Simulation summary

(100) silicon substrate, originally bare with buckled dimers in a p(2×2) pattern, that has taken up 0.8 × 10¹⁴ HBr/cm², recoil ejection of SiH from the surface, T = 0 K, supercell area 1.18 nm², one trajectory following a 8.174 eV outward normal recoil of the whole SiH species, with its Si atom 2.02 Å deeper than the topmost atom and 3 Si–Si bonds to the surface / r2SCAN molecular dynamics / instantaneous restoring force experienced by the SiH moiety at time 7.47 fs 3.58 eV/Å / instantaneous restoring force experienced by the SiH moiety at time 15.62 fs 4.76 eV/Å / instantaneous restoring force experienced by the SiH moiety at time 26.1 fs 3.99 eV/Å / instantaneous restoring force experienced by the SiH moiety at time 39.28 fs 1.52 eV/Å / instantaneous restoring force experienced by the SiH moiety at time 56.06 fs 0.84 eV/Å / instantaneous restoring force experienced by the SiH moiety at time 76.09 fs 0.24 eV/Å
4H-SiC(0001) (H-covered, one H atop each uppermost Si), recoil ejection of SiH from the surface, kick 50° from the outward normal at a random open azimuth to the group SiH as a whole, which has 3 Si-C bonds to the surface and whose Si lies 1.49 Å below the highest atom, 0.98 nm² cell at 0 K, one trajectory after a recoil of 14.91 eV / r2SCAN molecular dynamics / instantaneous restoring force experienced by the SiH moiety at time 8.36 fs 2.46 eV/Å / instantaneous restoring force experienced by the SiH moiety at time 17.41 fs 3.95 eV/Å / instantaneous restoring force experienced by the SiH moiety at time 29.84 fs 1.44 eV/Å / instantaneous restoring force experienced by the SiH moiety at time 43.39 fs 1.13 eV/Å / instantaneous restoring force experienced by the SiH moiety at time 59.97 fs 0.30 eV/Å / instantaneous restoring force experienced by the SiH moiety at time 78.38 fs 1.12 eV/Å